Calculated properties

[r2SCAN with a full core hole] a-InGaZnO4 cooled at a rate of 3 × 10¹² K/s, random O atom, pristine structure (remark: such values missed their lab check; a learned potential made the glass): 32-site average of the O K-shell photoabsorption threshold Eth (0.25 Mb crossing, 1 eV smearing, calibrated to the experimental ZnO peak position) = 532.23 eV, 32-site minimum of the O K-shell photoabsorption threshold Eth (0.25 Mb crossing, 1 eV smearing, calibrated to the experimental ZnO peak position) = 530.99 eV, O K-edge XAS leading-edge position at a cross section of 0.25 Mb, maximum over 32 absorbing sites, with 1 eV broadening and energies calibrated to the measured ZnO peak = 533.50 eV, O K-edge NEXAFS onset scatter (1σ, N = 32 sites) = 0.50 eV, ⟨E_onset⟩ of O K-edge XAS over the 6 sites bound to 2 Ga and 1 Zn (σ = 0.25 Mb, 1 eV smearing, energy scale set by the measured ZnO peak) = 532.65 eV, ⟨E_onset⟩ of O K-edge XAS over the 3 sites bound to 1 Ga and 2 Zn (σ = 0.25 Mb, 1 eV smearing, energy scale set by the measured ZnO peak) = 532.28 eV
[r2SCAN with half a core hole] In-Ga-Zn oxide (amorphous, 3:1:2 metal atomic ratio), O atom (of a hydroxyl; neighbours In at 2.32 Å (which has 6 O), In at 2.34 Å (6 O), In at 2.36 Å (6 O); H at 0.972 Å; 0.97 Å from the defect) at interstitial H (charge +1; as a hydroxyl; nearest metals In at 2.6 Å, In at 2.6 Å, In at 2.7 Å, In at 3.1 Å and In at 3.3 Å), spectral broadening 1 eV, measured ZnO peak used as the energy calibration standard (remark: such values missed their lab check; a learned potential made the glass): O K-edge absorption onset at a cross section of 0.25 Mb = 533.03 eV, center of gravity of the O K-edge absorption from 528 to 548 eV = 539.21 eV, position of the 1st of 3 absorption peaks at the O K edge = 535.4 eV, O K-edge absorption peak energy (2nd of 3 peaks) = 538.3 eV, E_peak (O K-edge absorption, peak 3 of 3) = 540.7 eV
[r2SCAN with half a core hole] amorphous In-Zn oxide (In:Zn = 1:1), O atom (of a hydroxyl; neighbours Zn at 2.04 Å (which has 4 O), Zn at 2.05 Å (4 O), In at 2.24 Å (6 O); H at 0.970 Å; 0.97 Å from the defect) at interstitial H (charge +1; as a hydroxyl; nearest metals Zn at 2.5 Å, Zn at 2.5 Å, In at 2.8 Å, In at 2.9 Å and In at 3.1 Å), 1 eV broadening, energy scale calibrated to ZnO's measured peak (remark: such values missed their lab check; a learned potential made the glass): O K-edge absorption onset at a cross section of 0.25 Mb = 533.95 eV, center of gravity of the O K-edge absorption from 528 to 548 eV = 540.06 eV, position of the 1st of 2 absorption peaks at the O K edge = 538.2 eV, O K-edge absorption peak energy (2nd of 2 peaks) = 544.6 eV
[r2SCAN with a full core hole] non-crystalline In-Zn oxide of metal composition In:Zn = 1:3, O atom (neighbours Zn at 1.93 Å (which has 4 O), Zn at 1.93 Å (4 O), Zn at 2.05 Å (4 O), In at 2.12 Å (6 O)), defect-free, melt-quenched sample 4, broadened by 1 eV, energy scale aligned to the experimental peak of ZnO (remark: such values missed their lab check; a learned potential made the glass): O K-edge absorption onset at a cross section of 0.25 Mb = 532.06 eV, center of gravity of the O K-edge absorption from 528 to 548 eV = 538.82 eV, position of the 1st of 3 absorption peaks at the O K edge = 533.8 eV, O K-edge absorption peak energy (2nd of 3 peaks) = 536.9 eV, E_peak (O K-edge absorption, peak 3 of 3) = 545.9 eV